ordered Ge2.5Sn0.5N4 [I-4, #82]; PBEsol (remark: doubtful); formation energy per atom: -0.07 eV atom⁻¹
ordered Ti0.5Hf0.5C [R3m, #160]; PBE (remark: doubtful); direction-averaged hole mass mh (harmonic mean): 0.841 m_0
Cs3La3Si2Br4 [Cc, #9]; HSE06@PBE; calculated energy gap: 1.20 eV
CoCu2Al3 [P4/mmm, #123]; PBEsol; formation energy per atom: -0.36 eV atom⁻¹